DFT results

Ge1 In1 Nb1 O6 (No. 102), temp. 300 K; r2SCAN meta-GGA; frequency below which heat is carried in 100 nm grains (50%) 107 cm-1; frequency below which heat is carried in 100 nm grains (90%) 245 cm-1